[r2SCAN] Ni9Rh2O13 (space group C2/m): largest site-resolved magnetic moment = 1.60 μB, saturation magnetization = 0.00 T, magnitude of the spin polarisation P at the Fermi energy = 0.00 %, energetic preference for ferromagnetism over the lowest-lying alternative ordering = -97 meV per magnetic atom
[r2SCAN] ordered Ba1.5Sr1.5Mn2CrO9 (space group P321) (remark: the magnetic order is undecided): largest site-resolved magnetic moment = 2.40 μB, saturation magnetization = 0.12 T, energetic preference for ferromagnetism over the lowest-lying alternative ordering = -99 meV per magnetic atom